Within PET-OMAD-S (machine-learned potential), a 2D slab of titanium(IV) selenide is found to have a mean in-plane stiffness (2D Young's modulus) of 53.58 N/m.
Within Stillinger-Weber (force field), a 2D slab of moly disulfide is found to have a mean in-plane stiffness (2D Young's modulus) of 97.69 N/m.
A 2D slab of vanadium(IV) telluride was studied in PBEsol, where its mean in-plane stiffness (2D Young's modulus) equals 49.78 N/m and its largest atomic spin magnetic moment equals 0.882 μB.
A sheet of Ge2Bi2S5 was studied in PET-OMAD-S (machine-learned potential), where its mean in-plane stiffness (2D Young's modulus) equals 99.98 N/m.
Within PET-OMat-S (machine-learned potential), a 2D slab of plumbous chloride is found to have a mean in-plane stiffness (2D Young's modulus) of 15.90 N/m.
Within PBE, a sheet of InS is found to have a mean in-plane stiffness (2D Young's modulus) of 53.19 N/m.
A 2D slab of dicesium selenide was studied in PBE, where its mean in-plane stiffness (2D Young's modulus) equals 8.19 N/m.
A 2D slab of MoSeTe was studied in PBEsol, where its mean in-plane stiffness (2D Young's modulus) equals 100.8 N/m.
Within PBEsol, a sheet of Al2TeSe is found to have a mean in-plane stiffness (2D Young's modulus) of 62.39 N/m.
A 2D slab of dibismuth tritelluride was studied in revPBE+D3(BJ), where its mean in-plane stiffness (2D Young's modulus) equals 56.36 N/m.
A sheet of GeTe was studied in PBE, where its mean in-plane stiffness (2D Young's modulus) equals 37.54 N/m.
Within PBE, a 2D slab of germanium(II) sulfide is found to have a mean in-plane stiffness (2D Young's modulus) of 18.01 N/m.
A sheet of NbSSe was studied in PET-MAD-S 1.6 (machine-learned potential), where its mean in-plane stiffness (2D Young's modulus) equals 56.76 N/m.
A 2D slab of elemental phosphorus was studied in r2SCAN, where its mean in-plane stiffness (2D Young's modulus) equals 60.52 N/m.
Within PET-OMat-S (machine-learned potential), a 2D slab of MoWS4 is found to have a mean in-plane stiffness (2D Young's modulus) of 119.1 N/m.
A sheet of WTe2 was studied in r2SCAN, where its mean in-plane stiffness (2D Young's modulus) equals 91.45 N/m.